First-principles data

Na2MnSi2O6 (Fdd2); PBE+U; largest spin moment on one atom: 4.580 μB